Simulation summary

When trigonal NiPtS2Cl2 (P-3m1, no. 164) (temperature: 300) is calculated with Boltzmann equation in r²SCAN+rVV10, the mean width of the phonons, as a share of their frequency, in r2SCAN with dispersion forces at 300 K is 0.8 % and the share of the lattice thermal conductivity that is tunnelling between modes at 300 K by the Boltzmann equation in r2SCAN is 0.31 %.
When orthorhombic Ba9Cd4Sb8Te (Pbam, no. 55) (temperature: 300) is calculated with Boltzmann equation in r²SCAN+rVV10, the mean width of the phonons, as a share of their frequency, in r2SCAN with dispersion forces at 300 K is 5.1 %.
We ran Boltzmann equation in r²SCAN+rVV10 on monoclinic Cs2HgCd4SnSe8 (C2/c, no. 15) (temperature: 300) and found that its mean width of the phonons, as a share of their frequency, in r2SCAN with dispersion forces at 300 K is 8.1 %.
We ran Boltzmann equation in r²SCAN+rVV10 on monoclinic Cd2Sn2Sb3P (C2, no. 5) and found that its mean width of the phonons, as a share of their frequency, in r2SCAN with dispersion forces at 300 K is 1.6 %.
We ran Boltzmann equation in r²SCAN+rVV10 on HfAs2S2 (R-3m) (temperature: 300) and found that its mean width of the phonons, as a share of their frequency, in r2SCAN with dispersion forces at 300 K is 1.9 % and its share of the lattice thermal conductivity that is tunnelling between modes at 300 K by the Boltzmann equation in r2SCAN is 0.00 %.
We ran Boltzmann equation in r²SCAN+rVV10 on orthorhombic Cs2CdSiO4 (Pca2_1, no. 29) (temperature: 300) and found that its mean width of the phonons, as a share of their frequency, in r2SCAN with dispersion forces at 300 K is 36.3 %.
When orthorhombic Cs2CdGeO4 (Pca2_1, no. 29) (temperature: 300) is calculated with Boltzmann equation in r²SCAN+rVV10, the mean width of the phonons, as a share of their frequency, in r2SCAN with dispersion forces at 300 K is 24.1 %.
When monoclinic CrVO2(OH)2 (C2/m, no. 12) (temperature: 300) is calculated with Boltzmann equation in r²SCAN+rVV10, the mean width of the phonons, as a share of their frequency, in r2SCAN with dispersion forces at 300 K is 0.5 % and the share of the lattice thermal conductivity that is tunnelling between modes at 300 K by the Boltzmann equation in r2SCAN is 0.25 %.